Calculated properties

According to HSE06@PBE, K2SnGeCl6 in Pm (+0.75% biaxial strain in the (100) plane) has a calculated direct band gap of 3.932 eV. According to r2SCAN, ordered Ta₀.₃₇₅Nb₀.₆₂₅C in No. 156 has a density of electronic states g(E) within roughly 0.4 eV on either side of the Fermi level of 0.714 states/eV per atom. According to r2SCAN, Mn₂Sb in No. 129 (collinear AFM, moments changing sign from one (100) plane to the next) has a density of electronic states g(E) within roughly 0.2 eV on either side of the Fermi level of 0.664 states/eV per atom. At the r2SCAN level, Ag2ZnGeH8 in P3m1 shows an a-axis length of 4.704 Å, a c of 8.960 Å, a density of 3.499 g/cc and a nearest-neighbor distance averaged over all atoms of 1.615 Å. According to PBE, AlGaIn₂O₆ in No. 187 (-1.6% [0001] uniaxial strain) has a cell volume per atom of 11.6 Å³/atom. According to PBE, ordered HgSe₀.₄Te₀.₆ in No. 160 has a lowest zone-center optical phonon frequency (negative if imaginary) of 15.71 cm⁻¹. According to SCAN, V₂NbHfSe₈ in No. 10 (remark: doubtful: the cells may differ in a second way, such as a distortion that only some of them made, so their differences needn't come from the stated change) has a magnetic moment per atom of 0.24 μB per atom. At the LAK level, Nb2AsP in Imm2 (remark: doubtful: it includes the strain energy of another functional's geometry) shows a formation enthalpy of -0.85 eV/atom. According to LDA, SnZn₂Li₆Ir₆Ge in No. 42 has a formation enthalpy of -0.26 eV/atom. At the PBE level, SnSi7C8 in Pm (+4.5% shear strain between [010] and [001]) shows a calculated electronic band gap of 1.43 eV. At the PBEsol level, Pt₃La₃As₄ in No. 220 shows a formation enthalpy of -1.03 eV/atom. At the HSEsol level, a freestanding sheet of FeMgClBr₃ (uniaxial strain of +2% in the sheet plane, transverse to the shortest primitive vector) shows a magnetic moment per atom of 0.67 μB per atom.